Within r²SCAN+rVV10, LiEr3SiS7 in No. 173 is found to have a density of 5.48 g/cm³ and an energy relative to the most stable decomposition products of -18 meV atom⁻¹. As measured, Na2O2 (hexagonal, P-62m) has a density of 2.6 g/cm³. Na2O2 in No. 71 was studied in r²SCAN+rVV10, where its density equals 2.54 g/cm³, its energy relative to the most stable decomposition products equals 14 meV atom⁻¹ and its cohesive energy equals 3.21 eV per atom. Within DFT-r2SCAN, BaPd2Cd2 in No. 129 is found to have a density of 7.84 g/cm³, an energy relative to the most stable decomposition products of 32 meV atom⁻¹, a cohesive energy of 2.98 eV per atom and a density of states at the Fermi energy of 0.34 per eV per atom. Mg2Ni2B3C2 in No. 139 was studied in DFT-PBE, where its density equals 3.89 g/cm³, its energy relative to the most stable decomposition products equals 131 meV atom⁻¹, its cohesive energy equals 5.33 eV per atom and its density of states at the Fermi energy equals 0.42 per eV per atom. Within r²SCAN+D4, LaBiO2Br2 in No. 11 is found to have a density of 6.89 g/cm³ and an energy relative to the most stable decomposition products of -7 meV atom⁻¹. NaLiTl in P-3m1 was studied in DFT-r2SCAN, where its density equals 5.46 g/cm³ and its energy relative to the most stable decomposition products equals 59 meV atom⁻¹. RbAg3Nb4O12 in No. 6 was studied in DFT-r2SCAN, where its density equals 6.35 g/cm³, its energy relative to the most stable decomposition products equals 38 meV atom⁻¹ and its cohesive energy equals 5.68 eV per atom. Within r²SCAN+rVV10, NaAu5Cd4 in No. 123 is found to have a density of 12.84 g/cm³, an energy relative to the most stable decomposition products of 49 meV atom⁻¹, a cohesive energy of 2.75 eV per atom and a density of states at the Fermi energy of 0.26 per eV per atom. Nd3ThN4 in No. 221 was studied in r²SCAN+rVV10, where its density equals 8.81 g/cm³, its energy relative to the most stable decomposition products equals 17 meV atom⁻¹ and its density of states at the Fermi energy equals 0.18 per eV per atom. In the lab, MgSO4 (Cmcm) shows a density of 2.93 g/cm³. In the lab, MgSO4 (phase not stated) shows a cohesive energy of 2708.1 kJ/mol (enthalpy of atomisation at 298 K). Within r²SCAN+rVV10, MgSO4 in Cmcm is found to have a density of 3.07 g/cm³, an energy relative to the most stable decomposition products of -92 meV atom⁻¹ and a cohesive energy of 4.89 eV per atom. NaWNF4 in No. 9 was studied in DFT-r2SCAN, where its density equals 4.67 g/cm³, its energy relative to the most stable decomposition products equals 4 meV atom⁻¹ and its cohesive energy equals 4.91 eV per atom. Ni3ZnAlGe in No. 187 (non-spin-polarized) was studied in DFT-r2SCAN, where its density equals 6.88 g/cm³, its cohesive energy equals 4.13 eV per atom and its density of states at the Fermi energy equals 0.372 per eV per atom.